Calculated properties

## surface-hydroxylated m-HfO2(-111) (2.3 OH_t and 2.3 OH_br per nm²), C atom (in C8H24N4Ta; bonded to 3 H and N; one of 8 alike) of the adsorbed product of the step O-H* + Ta(NMe2)5 → O-Ta(NMe2)4* + HNMe2, θ = 0.76 nm⁻²
r²SCAN ΔSCF on r²SCAN+rVV10 geometries results
remark: its lab check passed, but had no case like this; the product may have lower forms
binding energy Eb of the carbon 1s level with respect to the vacuum level of the surface without adsorbates (calibrated to one measured line): 290.72 eV

## α-Al2O3 (0001) (hydroxylated, bridging OH: 15.3 nm⁻²), C atom (in a molecule with no bond to the surface; bonded to 3 H and Pt; one of 3 alike) of intact adsorbed Pt(MeCp)Me3, θ = 0.73 nm⁻²
HSE06 ΔSCF on r²SCAN+rVV10 geometries results
remark: its lab check passed, but had no case like this
binding energy Eb of the carbon 1s level with respect to the vacuum level of the surface without adsorbates (calibrated to one measured line): 288.63 eV